Computed values

Al$_{8}$Pb (I4/mmm, no. 139) by BLYP -> computed band gap 0.00 eV